Simulation summary

transition-state theory with Eckart tunneling on PBE0-D3(BJ)//ωB97X-D3(BJ) predicts that the gas-phase abstraction reaction Ru(C4H6)(PhEt) + F → Ru(cyclo[C(CHCH₃)CHCHCHCHCH])(CH₂CHCHCH₂) + HF (PhEt: ethylbenzene) (remark: not checked against measurements; in ωB97M-V at 300 °C it's limited by collisions, so only an upper bound; overstated, as the saddle lies below the reactants) has a log10 k at 100 °C (high-pressure limit, k in cm³ molecule⁻¹ s⁻¹) of -9.3, a log10 k at 200 °C (high-pressure limit, k in cm³ molecule⁻¹ s⁻¹) of -9.2, a log10 k at 300 °C (high-pressure limit, k in cm³ molecule⁻¹ s⁻¹) of -9.2 and a log10 k at 400 °C (high-pressure limit, k in cm³ molecule⁻¹ s⁻¹) of -9.2.
transition-state theory with Eckart tunneling on ωB97M-V//ωB97X-D3(BJ) gives the gas-phase reaction IrClF₅ + HCl → IrCl₂F₄ + HF (remark: this method missed its lab check on rates; one step's saddle wasn't found in DFT; strong spin-orbit coupling is left out) a log10 k at 100 °C (high-pressure limit, k in cm³ molecule⁻¹ s⁻¹) of -19.6, a log10 k at 200 °C (high-pressure limit, k in cm³ molecule⁻¹ s⁻¹) of -18.0, a log10 k at 300 °C (high-pressure limit, k in cm³ molecule⁻¹ s⁻¹) of -16.9 and a log10 k at 400 °C (high-pressure limit, k in cm³ molecule⁻¹ s⁻¹) of -16.1.